Simulation summary

Calculations on CsAgO(101) [I4/m]/MgGeP2(100) [I-42d] with r2SCAN+rVV10 yield a work of separation of 0.81 J/m², a shortest interfacial contact distance of 1.76 Å and an interface dipole of -2.08 eV. With r2SCAN+rVV10, we obtain for CuAu3(100) [Pm-3m]/BaSnO3(100) [Pm-3m] (remark: this method failed a lab check: work of separation) a work of separation of 1.61 J/m². With r2SCAN+rVV10, we obtain for I4/mcm Mo5Si3(101) on I4/mmm TiAl3(112) a work of separation of 3.71 J/m², a shortest interfacial contact distance of 2.54 Å and a work function difference (film minus the substrate) of 0.20 eV. With r2SCAN+rVV10, we obtain for P-6m2 NbN(10-11) on Fm-3m PtSn2(111) a work of separation of 2.63 J/m², a shortest interfacial contact distance of 2.70 Å and a work function difference (film minus the substrate) of -0.94 eV.